When Zr₂Ti₂VN₅ (I4mm) is calculated with PET-OMat-S (machine-learned potential), the incompressibility is 245 GPa. We ran PBEsol+DMFT on Ta₃Ti₃WCo₅ (Imm2) and found that its maximum long-time d-shell magnetic moment in the paramagnetic phase is 0.525 μB, its largest equal-time local magnetic moment of any d shell is 1.602 μB and its quasiparticle mass enhancement 1/Z is 1.589. When a sheet of SiTe₂ is calculated with r2SCAN, the E_vac − E_CBM is 3.62 eV. When Au replacing Pd (Au_Pd) (site 1 of 2) in D022 NbPd₃ (1 of 27 replaced) is calculated with MS-PBEl (remark: doubtful: it includes the strain energy of another functional's geometry), the ΔE_sub is 0.26 eV. When the (010) TaNbN surface (P2₁/m) (6.2 Å thick layer) is calculated with r2SCAN, the work function Φ is 3.58 eV. We ran GW (G0W0 from r²SCAN) on the (10-10) surface of Ca2PbBr6 (P-31m) (6.3 Å film) and found that its calculated minimum vertical band gap is 6.348 eV. When Ti4FeNi (Cmmm) is calculated with EAM (force field), the V/N is 15.2 Å3/atom. When In replacing Ga (In_Ga) in Ca₃Cu₄Ga₄ (I4̄2m) (1 of 12 replaced) is calculated with r2SCAN, the electronic DOS in a window of about ±0.4 eV centered on the Fermi energy is 0.436 states/eV per atom. We ran PBEsol on NaHoS₂ (R3̄m) (remark: not the ground state) and found that its maximum atom-resolved spin moment is 3.820 μB. We ran PBEsol on the (101̄1) Ti₂Pd₂Sn surface (R3̄m) (7.4 Å thick layer) and found that its electronic DOS in a window of about ±0.2 eV centered on the Fermi energy is 0.846 states/eV per atom, its spin polarisation near the Fermi level is 18.22 % and its maximum atom-resolved spin moment is 0.821 μB. When Ag replacing Pd (Ag_Pd) in Pt₅Pd₂Zn (Pbam) (1 of 8 replaced) is calculated with MACE-MPA-0 (machine-learned potential), the ΔE_sub is 0.37 eV. When ScZnCrO₄ (Imma) is calculated with r²SCAN+rVV10, the calculated largest spacing between adjacent energy levels near the Fermi level is 2.579 eV and the calculated energy gap between occupied and unoccupied states is 2.579 eV. When the (112̄0) BaLaPd₂Sb₂ surface (P3̄m1) (6.8 Å thick layer) is calculated with r²SCAN+SOC, the electronic DOS in a window of about ±0.2 eV centered on the Fermi energy is 0.818 states/eV per atom. When the (11-20) surface of LaHfSbO6 (P312) (10.8 Å film) is calculated with HSEsol, the ionization energy is 7.89 eV. When the (110) SnPo surface (F4̄3m) (7.6 Å thick layer) is calculated with PBEsol, the ionization energy is 4.35 eV. We ran r2SCAN on the (110) VW₃Cr₄ surface (P4/mmm) (6.3 Å thick layer) and found that its electronic DOS in a window of about ±0.2 eV centered on the Fermi energy is 1.103 states/eV per atom. We ran MACE-MPA-0 (machine-learned potential) on LaYAl2O6 (Imm2) and found that its ΔHf is -3.44 eV atom⁻¹. We ran PBEsol+DMFT on W substituting for Zr in ZrTiPd (P4/nmm) (1 in 8) and found that its maximum long-time d-shell magnetic moment in the paramagnetic phase is 0.138 μB and its largest equal-time local magnetic moment of any d shell is 1.661 μB. We ran PBEsol on S replacing C (S_C) (site 2 of 2) in Hf₈C₃N₂ (C2/m) (1 of 6 replaced) and found that its ΔE_sub is 0.45 eV. When the (100) PtCu₂Al surface (I4̄m2) (5.6 Å thick layer) is calculated with HSE06, the calculated Eg is 0.00 eV. When the (010) CaLa₂Zn surface (Immm) (10.8 Å thick layer) is calculated with HSE06, the work function Φ is 2.74 eV. We ran HSE06 on a neutral Ir-on-As antisite (Ir_As) in SrIr₆SiAs₃ (P6̄m2) (33-site supercell) and found that its electronic DOS in a window of about ±0.4 eV centered on the Fermi energy is 0.375 states/eV per atom. When In₈N₄P₂SbAs (P1) is calculated with PET-MAD-S 1.6 (machine-learned potential), the ΔHf is 0.03 eV atom⁻¹. We ran optB88-vdW on the (101̄0) Ca₃ZnAl₃Ge₂ surface (P6̄2m) (6.0 Å thick layer) and found that its γ_surf is 1.05 J/m^2. When Sn replacing Al (Sn_Al) in La₄AgZn₂Al (R3̄m) (1 of 4 replaced) is calculated with PBEsol, the ΔE_sub is -0.83 eV. We ran PBEsol on the (001) surface of Ir2PtGe4 (C2/m) (16.9 Å film) and found that its electronic DOS in a window of about ±0.2 eV centered on the Fermi energy is 0.442 states/eV per atom. When NbPtB (Cmcm) is calculated with PBEsol, the electronic DOS in a window of about ±0.4 eV centered on the Fermi energy is 0.405 states/eV per atom. When Ti₃Nb₃Ge₄ (Amm2) is calculated with PET-OMat-S (machine-learned potential), the incompressibility is 153 GPa. When Ta substituting for Sn in A15 Mo3Sn (Pm-3n) (1 in 8) is calculated with vdW-DF3-opt1, the electronic DOS in a window of about ±0.4 eV centered on the Fermi energy is 0.629 states/eV per atom. When the (100) Sc₂Ru₃Al surface (Cmmm) (8.7 Å thick layer) is calculated with r2SCAN, the work function Φ is 4.26 eV. We ran r2SCAN on BaGa2Ge2 (Cmcm) and found that its calculated Eg is 0.00 eV. We ran HSE06 on Ga replacing Si (Ga_Si) (next to 2 Ge and 2 Si) in Sn₅Ge₃Si₄ (Pm) (1 of 8 replaced) and found that its electronic DOS in a window of about ±0.4 eV centered on the Fermi energy is 0.111 states/eV per atom.